PBEsol gives Cd knocked out of InSb an Ω_rel (pair) of -23.2 Å3.